Calculations on a surface O atom (bonded to Si, and to Si of the adsorbate; 0.4 Å below the adsorbate-free surface's top heavy atom) beside the adsorbed product of the step O-H* + SiMe3(NC4H8) → O-SiMe2(NC4H8)* + CH4 on non-crystalline SiO2 carrying 4.1 OH per nm² of surface (coverage = 0.69/nm2) with r2SCAN on r2SCAN+rVV10 geometries (remark: one small patch, and a learned potential made the glass; the surface is metastable, as it has a lower form; the product may have lower forms) yield a Bader charge of O (ground state) of -1.63 e and a Bader charge of O (with the core hole, counting its charge) of -0.91 e.